First-principles data

β-GaS, neutral antisite gallium on the sulfur sublattice, +0.8% biaxial (0001) strain, 32-atom supercell, Ga-rich conditions; PBE+D3(BJ) (remark: doubtful); formation energy: 2.0 eV
In₂AgLi₂ (space group R3m), neutral lithium-site vacancy (8-fold site), 35-atom cell, chemical potentials of the pure elements; PBE+D3 (remark: doubtful: it includes the strain energy of another functional's geometry); formation energy: 0.7 eV
GaAlZn₃O₆ (space group R3m), neutral oxygen-site vacancy (site 6 of 6), 33-atom cell, chemical potentials of the pure elements; DFT-PBE; formation energy: 4.3 eV
TiThB₄ (space group Cmmm), neutral thorium-site vacancy, 24-atom cell, chemical potentials of the pure elements; DFT-PBEsol; formation energy: 6.2 eV
SrMnO3 (space group I4/mcm), neutral O vacancy (site 1 of 2), 40-atom cell, from the pure elements; DFT-PBEsol; formation energy: 2.6 eV
ordered Ta₀.₅Nb₀.₅Co₂ (space group F4̄3m), neutral antisite cobalt on the niobium sublattice, 24-atom cell, chemical potentials of the pure elements; AM05 (remark: doubtful: it includes the strain energy of another functional's geometry); formation energy: 0.8 eV
W₃Ti₃Sb₂ (space group R32), neutral tungsten-site vacancy, 32-atom cell, chemical potentials of the pure elements; PET-MAD-S 1.6 (machine-learned potential); formation energy: 1.5 eV
NbYSi₄ (space group Amm2), neutral yttrium-site vacancy, 30-atom cell, chemical potentials of the pure elements; DFT-PBEsol; formation energy: 4.0 eV